PBE+D3(BJ) gives a two-dimensional (2D) nanosheet of PtS₂ (two stacked monolayers, same orientation, sulfur above deeper-lying sulfur) an ionization potential (IP) of 5.51 eV.

PBE+D3(BJ) predicts that Au₃CuSb₄ (space group P2/m) has an enthalpy of formation of -0.01 eV per atom.

PBE+D3(BJ) predicts that a sheet of InGaS2 has an a-axis lattice constant of 3.721 Å, a mean NN distance of 2.444 Å and a distance between the outermost atomic planes of 4.950 Å.

HSE06 hybrid DFT gives a sheet of GeSc2Se2Te2 (two layers, turned 180°, Se over Te) (remark: doubtful: the step to a band edge, which was taken from another method's bands, may not hold here) a work function of 5.62 eV.

DFT (PBEsol) predicts that ZnFeCo₂ (space group P4/mmm) has a density ρ of 8.938 g/cm³, a mean NN distance of 2.435 Å, an a-axis lattice constant of 3.925 Å, a length of lattice vector c of 2.884 Å and a mean interatomic distance between zinc and its 8 nearest neighbouring atoms of 2.435 Å.

revPBE gives ZrSnGeSiO8 (space group Pm) (1 + 1 superlattice) a calculated electronic band gap of 1.94 eV.

DFT (PBEsol) gives DyIr₃B₂ (space group P6/mmm) an electronic DOS in a window of about ±0.4 eV centered on the Fermi energy of 1.135 states/eV per atom, a spin polarisation of the electronic states near the Fermi level of -71.25 % and a max. atomic spin moment m_s of 4.678 μB.

revPBE predicts that SnGeSeS (space group Pm) (superlattice with a 2 + 2 repeat) (remark: doubtful) has an average electron effective mass of 0.26 m_e.

PBE+D3(BJ) gives a two-dimensional (2D) nanosheet of PtSSe (bilayer, 180° twist, Se on top of Pt) a calculated min. direct gap of 1.020 eV.

WC predicts that KSnP (space group P63mc) has a calculated electronic band gap of 0.78 eV.

RPBE gives CuPt (space group P4/mmm) (superlattice with a 1 + 1 repeat) a free-carrier plasma energy averaged over all directions of 6.574 eV, an ω_p (basal plane) of 6.909 eV, an intraband plasma frequency ω_p (E ∥ c) of 5.848 eV, a ρ × λ (directional average) of 7.094 10⁻¹⁶ Ω m², a basal-plane ρλ of 6.228 10⁻¹⁶ Ω m² and a ρ_0λ along c of 9.828 10⁻¹⁶ Ω m².

DFT (PBEsol) gives In₄AlGaN₆ (space group Pc) (superlattice with a 2 + 2 repeat) a volume of 13.9 Å^3/atom.

PET-OMat-S (machine-learned potential) gives Li₂Mg₂BiAs (space group P2₁/m) (superlattice with a 4 + 4 repeat) an enthalpy of formation of -0.50 eV per atom.

PBE+D3(BJ) predicts that WSeS (space group P-3m1) (2 + 2 superlattice) has a low-frequency dielectric constant of 12.5.

PBE+D3(BJ) predicts that a two-dimensional (2D) nanosheet of Sb₂Te₃ (parallel-stacked bilayer, Te on top of Te) has an a-axis lattice constant of 4.233 Å, a mean NN distance of 3.024 Å, a distance between the outermost atomic planes of 18.54 Å and a spacing d between monolayer centers in the bilayer of 11.13 Å.

HSE06@PBE gives a sheet of Al2TeSe (two layers, turned 180°, Se over Te) a calculated min. direct gap of 2.467 eV.